## NaInSe2(11-20) (R-3m), 4.0 Å thin film
LAK results
ionization energy: 5.86 eV

## CsFeMo2O8 (P-3), neutral Cu interstitial, 36-atom cell, from the pure elements
r²SCAN results
remark: not the ground state
defect formation energy: 0.97 eV